With PBEsol, we obtain for the Ta-Os-Al compound Ta<sub>2</sub>OsAl<sub>3</sub> in P6<sub>3</sub>/mmc a G of 110 GPa and an elastic modulus of 280 GPa.
With r2SCAN, we obtain for hexagonal cadmium telluride a G of 14 GPa and an elastic modulus of 37 GPa. Experimentally, CdTe (F-43m) has a shear modulus of 14.2 GPa. Experimentally, CdTe (zincblende, F-43m) has a Young's modulus of 37 GPa.
With r²SCAN+U, we obtain for copper tantalum oxide (Cu<sub>2</sub>Ta<sub>4</sub>O<sub>11</sub>) in C2/c a G of 48.4 GPa and an elastic modulus of 134 GPa.
With r²SCAN+rVV10, we obtain for lithium gallium aluminum telluride (LiGa<sub>2</sub>AlTe<sub>3</sub>) in P2/c a G of 19 GPa and an elastic modulus of 49 GPa.